formula; symmetry; system; functional; remark; distance from F to its nearest atom (at the core, charge -1) [Å]; Löwdin charge of F (at the core, charge -1) [e]; distance of its best site from the core's centre (charge -1) [Å]; excess Voronoi volume of its best site in the clean core (charge -1) [%]
AsGa; F-43m; interstitial F at the core of the pure-edge Lomer dislocation with As core atoms, Burgers vector 1/2⟨110⟩, line along ⟨110⟩, glide plane (001), core structure: 5/7 ring, one defect per 16.0 Å of line; r2SCAN; the crystal between the cell's cores is strongly sheared; 1.90; -0.51; 1.6; 12.9